Computed values

crystal; space group; case; method; remark; result; experiment
NaGaGeS4; I-4; -; r²SCAN; -; "one-third of the trace of the high-frequency dielectric tensor 4.506; mean long-wavelength refractive index 2.123; Δn (n_e − n_o) -0.020"; -
Pb3Ge5; Amm2; +1.5% equibiaxial strain in (010); r²SCAN; -; V/N 30.0 Å³ per atom; -
Al4NAs2Sb; I-4; -; TASK; -; calculated minimum direct energy gap 1.081 eV; -
YSc2In3TeS5; Cm; -; HSE; doubtful; harmonic mean of the directional hole effective masses 0.589 m_e; -
Zn6Se5S; P31m; -; r²SCAN; -; formation energy -0.87 eV per atom; -
BaAuSi; P63/mmc; -; GGA-PBEsol; without LO-TO splitting; highest phonon wavenumber at q = 0 (without LO–TO splitting) 277 cm-1; -
IrNi; Pmmn; -; MACE-MPA-0 (machine-learned potential); -; bulk modulus B 285 GPa; -
B3 beryllium telluride; -; -; CAM-B3LYP; -; calculated band-gap energy 5.48 eV; band gap = 2.8 eV (zinc blende, 300 K, indirect, optical reflection)
Be2Zn3CdSe2Te4; C2; +2% uniaxial strain along [100]; HSE; -; "a 5.984 Å; unit-cell edge length b 17.75 Å; cell parameter along the c axis 5.829 Å; mass density 5.337 g cm⁻³; average nearest-neighbor distance ⟨d_NN⟩ 2.507 Å; minimum distance from Be to its nearest neighbors 2.360 Å"; -
Al2NP; Pmn21; -; r2SCAN-L; -; electron effective mass m* 0.28 m_e; -
Ba2MgAl2As4; C2/m; -; PET-OMAD-S (machine-learned potential); -; "Hill shear modulus 25.14 GPa; Hill-averaged Young's modulus 63.67 GPa; Poisson's ratio (Hill) 0.266; longitudinal wave velocity of the polycrystalline aggregate 4.040 km/s; aggregate shear-wave velocity V_S 2.280 km/s; elastic Debye temperature θ_D 258.6 K"; -
RbLi2SbBr6; R-3; -0.8% equibiaxial strain in (0001); vdW-DF-cx; -; V/N 32.0 Å³ per atom; -
CsLiZnO2; I-4m2; -; HSE; -; calculated band-gap energy 4.15 eV; -
NbCdI4; C2/m; -; optB88-vdW; doubtful: the cells may be in different spin or electronic states, so their differences needn't come from the stated change; V/N 34.5 Å³ per atom; -
MgZn2Se3; Cmc21; -; r²SCAN; -; calculated band-gap energy 2.42 eV; -
Ca3Y; Pm-3m; -; HSE; -; calculated band-gap energy 0.00 eV; -
Na2HgSiS4; I-42m; -4.5% uniaxial strain along [110], other dimensions held; GGA-PBEsol; -; lowest zone-centre optic mode frequency (negative when imaginary) 32.84 cm-1; -
BaRh2GeAs; I4mm; -1.5% equibiaxial strain in (001); GGA-PBEsol; without LO-TO splitting; highest phonon wavenumber at q = 0 (without LO–TO splitting) 277 cm-1; -
SrCaSc4O8; F-43m; +1.5% equibiaxial strain in (110); PET-OMat-S (machine-learned potential); -; lowest zone-centre optic mode frequency (negative when imaginary) 129.5 cm-1; -
AgCuAl; P-3m1; -; EAM (force field); -; V/N 15.6 Å³ per atom; -
CaY2Cu2Au; I4mm; -; r2SCAN+D3(BJ)-ATM; -; density of states within about 0.4 eV of the Fermi energy 0.595 states/eV per atom; -
Pb3MgSe4; P4/mmm; -; PET-OMat-S (machine-learned potential); -; "single-crystal elastic constant C44 13.32 GPa; Poisson's ratio (Hill) 0.285; longitudinal wave velocity of the polycrystalline aggregate 3.327 km/s; aggregate shear-wave velocity V_S 1.824 km/s; elastic Debye temperature θ_D 199.1 K"; -
elemental tantalum; Im-3m; [110], [001] shear strain component = +4.5%; r²SCAN; -; "average nearest-neighbor distance ⟨d_NN⟩ 2.802 Å; minimum distance from Ta to its nearest neighbors 2.802 Å; longest Ta bond length in the first coordination shell 2.923 Å"; -
Si7Ge9; P3m1; +2.4% [0001] uniaxial strain; evGW@r2SCAN; -; calculated band-gap energy 0.60 eV; -